At the HSE06 level, an Ag_{Zn} center in wurtzite ZnO (charge 0, spin 1/2, about C3v symmetry, nucleus: Zn with 4 O at 1.94 to 1.98 Å, 3.3 Å from the atom with the most spin, mean of 6 alike) (remark: the isotropic part lacks core polarization) shows a principal ⁶⁷Zn hyperfine value (smallest in size) of -1.39 MHz, a principal ⁶⁷Zn hyperfine value (middle in size) of -1.51 MHz and a principal ⁶⁷Zn hyperfine value (largest in size) of -1.74 MHz. According to HSE06, the W_{In}–V_{Zn} center in InGaZnO4 (space group P2/m) (Ga and Zn ordered in rows, charge +2, spin 1/2, on the In site with 6 O at a mean 2.19 Å, about C1 symmetry, nucleus: Zn with 4 O at 1.97 to 2.00 Å, 2.0 Å from the atom with the most spin) (remark: not fully relaxed; the isotropic part lacks core polarization) has a principal ⁶⁷Zn hyperfine value (smallest in size) of -14.7 MHz, a principal ⁶⁷Zn hyperfine value (middle in size) of -15.0 MHz and a principal ⁶⁷Zn hyperfine value (largest in size) of -17.7 MHz.